Calculated properties

Q: What does DFT-HSE06 give for As on Ga's site near the interface of Al2O3 on cation-terminated In0.5Ga0.5As(001) (0.6 Å into the In0.5Ga0.5As from interface 1, the upper cation-terminated (001) face of In0.5Ga0.5As against Al2O3) (remark: one site in one model; one charge is only metastable; this method missed its lab check)?
A: The transition level above valence band of In0.5Ga0.5As (0/-1) is 1.64 eV, the transition level above valence band of In0.5Ga0.5As (0/-2) is 1.63 eV and the transition level above valence band of In0.5Ga0.5As (-1/-2) is 1.62 eV.